Crystal & Space group & Functional & Result \\
\hline
Fr$_2$TbAgBr$_6$ & No. 225 & r2SCAN+rVV10 & electron effective mass for density of states calculations 0.30 m₀; electron effective density of states (Nc) at 300 K 4.1e+18 cm^-3; energy separation between the two lowest conduction bands 0.29 eV; hole eff. mass 0.82 m₀; m$_h$* (DOS) 6.8 m₀; N$_v$ at 300 K 4.5e+20 cm^-3 \\
CaBiCoO$_5$ & No. 14 & r2SCAN+U & electron effective mass for density of states calculations 1.2 m₀; electron effective density of states (Nc) at 300 K 3.2e+19 cm^-3; spacing of the two lowest conduction bands in the spin channel of the CBM 0.16 eV; hole eff. mass 13 m₀; m$_h$* (DOS) 11 m₀; N$_v$ at 300 K 9.3e+20 cm^-3 \\
Sr2TaO3N & Immm & DFT (r2SCAN) & electron effective mass for density of states calculations 1.0 m₀; electron effective density of states (Nc) at 300 K 2.6e+19 cm^-3; energy separation between the two lowest conduction bands 1.04 eV; hole eff. mass 0.40 m₀; m$_h$* (DOS) 1.1 m₀; N$_v$ at 300 K 2.9e+19 cm^-3 \\
RbSmCdSe$_3$ & No. 63 & r2SCAN+rVV10 & electron effective mass for density of states calculations 0.33 m₀; electron effective density of states (Nc) at 300 K 4.7e+18 cm^-3; energy separation between the two lowest conduction bands 0.26 eV; hole eff. mass 0.98 m₀; m$_h$* (DOS) 1.4 m₀; N$_v$ at 300 K 4e+19 cm^-3 \\
AgInF$_4$ & No. 14 & DFT (r2SCAN) & electron effective mass for density of states calculations 0.47 m₀; electron effective density of states (Nc) at 300 K 8.1e+18 cm^-3; energy separation between the two lowest conduction bands 4.28 eV; hole eff. mass 5.0 m₀; m$_h$* (DOS) 6.0 m₀; N$_v$ at 300 K 3.7e+20 cm^-3 \\
C15H12N4 & P-1 & r2SCAN+rVV10 & electron effective mass for density of states calculations 3.9 m₀; electron effective density of states (Nc) at 300 K 2e+20 cm^-3; energy separation between the two lowest conduction bands 0.02 eV; hole eff. mass 7.0 m₀; m$_h$* (DOS) 11 m₀; N$_v$ at 300 K 9.6e+20 cm^-3 \\
B1 BaS & - & r2SCAN+rVV10 & electron effective mass for density of states calculations 1.1 m₀; electron effective density of states (Nc) at 300 K 2.8e+19 cm^-3; energy separation between the two lowest conduction bands 3.77 eV; hole eff. mass 0.88 m₀; m$_h$* (DOS) 3.0 m₀; N$_v$ at 300 K 1.3e+20 cm^-3 \\
C$_8$H$_6$Br$_2$Cl$_2$CuN$_4$ & No. 14 & r2SCAN+rVV10 & electron effective mass for density of states calculations 7.1 m₀; electron effective density of states (Nc) at 300 K 4.8e+20 cm^-3; spacing of the two lowest conduction bands in the spin channel of the CBM 0.00 eV; hole eff. mass 2.6 m₀; m$_h$* (DOS) 4.5 m₀; N$_v$ at 300 K 2.4e+20 cm^-3 \\
Cs$_2$RuTe$_3$O$_{12}$ & No. 166 & DFT (r2SCAN) & electron effective mass for density of states calculations 6.7 m₀; electron effective density of states (Nc) at 300 K 4.4e+20 cm^-3; spacing of the two lowest conduction bands in the spin channel of the CBM 0.03 eV; hole eff. mass 8.2 m₀; m$_h$* (DOS) 11 m₀; N$_v$ at 300 K 8.6e+20 cm^-3 \\
RbNaMoF$_6$ & No. 163 & r2SCAN+U & electron effective mass for density of states calculations 12 m₀; electron effective density of states (Nc) at 300 K 1.1e+21 cm^-3; spacing of the two lowest conduction bands in the spin channel of the CBM 0.00 eV; opposite-spin CB edge relative to the overall CB minimum 1.08 eV; m$_h$* (DOS) 26 m₀; N$_v$ at 300 K 3.3e+21 cm^-3 \\
NiWO(PO$_4$)$_2$ & No. 62 & r2SCAN+U & electron effective mass for density of states calculations 7.1 m₀; electron effective density of states (Nc) at 300 K 4.7e+20 cm^-3; spacing of the two lowest conduction bands in the spin channel of the CBM 0.00 eV; opposite-spin CB edge relative to the overall CB minimum 0.04 eV; hole eff. mass 5.0 m₀; m$_h$* (DOS) 4.1 m₀ \\
Cl$_{6}$IrKNa$_{2}$ & R3 & r2SCAN+rVV10 & electron effective mass for density of states calculations 15 m₀; electron effective density of states (Nc) at 300 K 1.5e+21 cm^-3; energy separation between the two lowest conduction bands 0.01 eV; hole eff. mass 4.2 m₀; m$_h$* (DOS) 13 m₀; N$_v$ at 300 K 1.2e+21 cm^-3 \\
BaHCl$_3$ & No. 14 & r2SCAN+rVV10 & electron effective mass for density of states calculations 0.51 m₀; electron effective density of states (Nc) at 300 K 9.2e+18 cm^-3; energy separation between the two lowest conduction bands 0.37 eV; hole eff. mass 6.0 m₀; m$_h$* (DOS) 6.8 m₀; N$_v$ at 300 K 4.4e+20 cm^-3 \\
TbCrO$_4$ & No. 98 & r2SCAN+U & electron effective mass for density of states calculations 6.0 m₀; electron effective density of states (Nc) at 300 K 3.7e+20 cm^-3; spacing of the two lowest conduction bands in the spin channel of the CBM 0.21 eV; opposite-spin CB edge relative to the overall CB minimum 0.65 eV; hole eff. mass 6.0 m₀; m$_h$* (DOS) 8.9 m₀ \\
NaBa$_2$YTe$_4$ & No. 10 & r2SCAN+rVV10 & electron effective mass for density of states calculations 0.62 m₀; electron effective density of states (Nc) at 300 K 1.2e+19 cm^-3; energy separation between the two lowest conduction bands 1.37 eV; hole eff. mass 0.83 m₀; m$_h$* (DOS) 1.2 m₀; N$_v$ at 300 K 3.2e+19 cm^-3 \\
Sm3DyN4 & Pm-3m, cubic & DFT (r2SCAN) & electron effective mass for density of states calculations 0.46 m₀; electron effective density of states (Nc) at 300 K 7.9e+18 cm^-3; energy separation between the two lowest conduction bands 0.00 eV; hole eff. mass 0.46 m₀; m$_h$* (DOS) 1.1 m₀; N$_v$ at 300 K 3.1e+19 cm^-3 \\
KBaPO$_4$ & No. 62 & DFT (r2SCAN) & electron effective mass for density of states calculations 0.49 m₀; electron effective density of states (Nc) at 300 K 8.6e+18 cm^-3; energy separation between the two lowest conduction bands 0.87 eV; hole eff. mass 5.5 m₀; m$_h$* (DOS) 9.5 m₀; N$_v$ at 300 K 7.3e+20 cm^-3 \\
Rb3CeF7 & Cm, monoclinic & DFT (r2SCAN) & electron effective mass for density of states calculations 46 m₀; electron effective density of states (Nc) at 300 K 7.9e+21 cm^-3; energy separation between the two lowest conduction bands 0.11 eV; hole eff. mass 26 m₀; m$_h$* (DOS) 21 m₀; N$_v$ at 300 K 2.4e+21 cm^-3 \\
K$_2$TlPaSe$_4$ & No. 10 & r2SCAN+rVV10 & electron effective mass for density of states calculations 12 m₀; electron effective density of states (Nc) at 300 K 1.1e+21 cm^-3; energy separation between the two lowest conduction bands 0.03 eV; hole eff. mass 0.73 m₀; m$_h$* (DOS) 0.93 m₀; N$_v$ at 300 K 2.2e+19 cm^-3 \\
NiSc$_2$B$_4$O$_{10}$ & No. 14 & r2SCAN+U & electron effective mass for density of states calculations 6.1 m₀; electron effective density of states (Nc) at 300 K 3.8e+20 cm^-3; spacing of the two lowest conduction bands in the spin channel of the CBM 0.00 eV; opposite-spin CB edge relative to the overall CB minimum 0.26 eV; hole eff. mass 5.3 m₀; m$_h$* (DOS) 3.3 m₀ \\
Ag$_2$InGaTe$_2$Se$_2$ & No. 5 & r2SCAN+rVV10 & electron effective mass for density of states calculations 0.082 m₀; electron effective density of states (Nc) at 300 K 5.9e+17 cm^-3; energy separation between the two lowest conduction bands 1.82 eV; hole eff. mass 0.67 m₀; m$_h$* (DOS) 1.1 m₀; N$_v$ at 300 K 3.1e+19 cm^-3 \\
TlScP$_2$S$_6$ & No. 43 & r2SCAN+rVV10 & electron effective mass for density of states calculations 8.4 m₀; electron effective density of states (Nc) at 300 K 6.1e+20 cm^-3; energy separation between the two lowest conduction bands 0.00 eV; hole eff. mass 2.3 m₀; m$_h$* (DOS) 4.5 m₀; N$_v$ at 300 K 2.4e+20 cm^-3 \\
C$_{18}$H$_{13}$BrO$_2$S & No. 4 & r2SCAN+rVV10 & electron effective mass for density of states calculations 11 m₀; electron effective density of states (Nc) at 300 K 9.7e+20 cm^-3; energy separation between the two lowest conduction bands 0.00 eV; hole eff. mass 14 m₀; m$_h$* (DOS) 9.1 m₀; N$_v$ at 300 K 6.9e+20 cm^-3 \\
CuB4O7 & Cmcm & DFT (r2SCAN) & electron effective mass for density of states calculations 9.0 m₀; electron effective density of states (Nc) at 300 K 6.8e+20 cm^-3; spacing of the two lowest conduction bands in the spin channel of the CBM 0.07 eV; hole eff. mass 8.6 m₀; m$_h$* (DOS) 10 m₀; N$_v$ at 300 K 8.4e+20 cm^-3 \\